Calculated properties

gaseous MnI3, name: manganese triiodide by binary-encounter-Bethe (BEB) theory on G0W0 levels//ωB97X-D3(BJ) (remark: not checked against measurements; spin-contaminated) -> total electron-impact ionization cross section Q_ion(70 eV) 19.3 Å², total electron-impact ionization cross section Q_ion(100 eV) 17.9 Å², total electron-impact ionization cross section Q_ion(200 eV) 13.4 Å², total electron-impact ionization cross section Q_ion(500 eV) 7.65 Å², total electron-impact ionization cross section Q_ion(1000 eV) 4.59 Å²
gaseous Si(nPr)F2, name: difluoro(propyl)silicon by binary-encounter-Bethe (BEB) theory on G0W0 levels//ωB97X-D3(BJ) (remark: not checked against measurements) -> total electron-impact ionization cross section Q_ion(70 eV) 13.2 Å², total electron-impact ionization cross section Q_ion(100 eV) 13.2 Å², total electron-impact ionization cross section Q_ion(200 eV) 10.9 Å², total electron-impact ionization cross section Q_ion(500 eV) 6.62 Å², total electron-impact ionization cross section Q_ion(1000 eV) 4.07 Å²